We ran r2SCAN meta-GGA on the (001) surface of Mg<sub>2</sub>AsN<sub>3</sub> (No. 36) (remark: may be polar) and found that its surface formation energy is 1.79 J m-2. When the (100) surface of TaMnBaNaO<sub>6</sub> (No. 216) is calculated with r2SCAN meta-GGA (remark: may be polar), the surface formation energy is 1.15 J m-2. When the (100) surface of Fe<sub>8</sub>CaAs<sub>24</sub> (No. 200) is calculated with r2SCAN meta-GGA, the surface formation energy is 0.86 J m-2. We ran r2SCAN meta-GGA on the (112) surface of Ti4MnIn2Al (P4/mmm) and found that its surface formation energy is 1.45 J m-2. When the (511) surface of La3Ni2O7 (Cmcm) is calculated with r2SCAN meta-GGA, the surface formation energy is 1.18 J m-2. When the (001) surface of Mn4Ge (C2/m) is calculated with r2SCAN meta-GGA, the surface formation energy is 1.29 J m-2. When the (131) surface of CoFe<sub>3</sub>La<sub>2</sub>Ge<sub>4</sub> (No. 21) is calculated with r2SCAN meta-GGA, the surface formation energy is 1.06 J m-2. When the (001) surface of Co<sub>3</sub>Mn<sub>2</sub>Si (No. 65) is calculated with r2SCAN meta-GGA, the surface formation energy is 2.41 J m-2. We ran r2SCAN meta-GGA on the (110) surface of Y6Fe2Ga (Immm) and found that its surface formation energy is 1.06 J m-2. We ran r2SCAN meta-GGA on the (100) surface of GeTcO<sub>4</sub> (No. 109) and found that its surface formation energy is 1.20 J m-2. When the (100) surface of Sn<sub>2</sub>Co<sub>4</sub>Ti<sub>2</sub>HfSb (No. 44) is calculated with GGA-PBEsol, the surface formation energy is 1.89 J m-2. When the (11-20) surface of ZnGaAlAs2Se (P3m1) is calculated with r2SCAN meta-GGA, the surface formation energy is 0.67 J m-2. When the (100) surface of Sr4Be3Si20 (Pm-3n) is calculated with r2SCAN meta-GGA, the surface formation energy is 1.01 J m-2. When the (20-1) surface of Sn<sub>2</sub>Na<sub>2</sub>Se<sub>3</sub> (No. 15) is calculated with r2SCAN+rVV10, the surface formation energy is 0.31 J m-2. When the (310) surface of SnCs<sub>4</sub>Te<sub>4</sub> (No. 215) is calculated with r2SCAN+rVV10, the surface formation energy is 0.14 J m-2. When the (121) surface of Ni<sub>9</sub>Ge (No. 83) is calculated with r2SCAN meta-GGA, the surface formation energy is 1.90 J m-2. When the (111) surface of Zn<sub>2</sub>CuRh (No. 225) is calculated with r2SCAN meta-GGA, the surface formation energy is 1.54 J m-2. When the (0001) surface of germanium(II) telluride (No. 160) is calculated with r2SCAN+rVV10, the surface formation energy is 0.21 J m-2. When the (112) surface of CoFe<sub>2</sub>WP<sub>2</sub> (No. 31) is calculated with r2SCAN meta-GGA, the surface formation energy is 1.83 J m-2. When the (100) surface of BaClF<sub>5</sub> (No. 140) is calculated with r2SCAN meta-GGA, the surface formation energy is 0.09 J m-2. When the (100) surface of AlGa<sub>4</sub>Ru<sub>6</sub>Cr (No. 71) is calculated with r2SCAN meta-GGA, the surface formation energy is 2.11 J m-2. We ran r2SCAN meta-GGA on the (30-2) surface of phosphorus(V) nitride (No. 14) and found that its surface formation energy is 1.00 J m-2. We ran r2SCAN meta-GGA on the (100) surface of Al<sub>5</sub>GaBe<sub>2</sub>Si<sub>2</sub>N<sub>10</sub> (No. 4) and found that its surface formation energy is 2.03 J m-2. When the (11-20) surface of Bi<sub>4</sub>In<sub>3</sub>ZnLi (No. 160) is calculated with r2SCAN+rVV10, the surface formation energy is 0.46 J m-2.